Calculations on Mg27Te16Se7S4 [R3m] with r2SCAN+rVV10 yield a mass density of 3.52 g/cm³, an energy relative to competing phases of 36 meV/atom and an energy of cohesion of 3.44 eV per atom.
Calculations on Ti4GaO3 [P-3m1] with r2SCAN yield a mass density of 4.94 g/cm³, an energy of cohesion of 5.70 eV per atom and a N(EF) of 0.374 per eV per atom.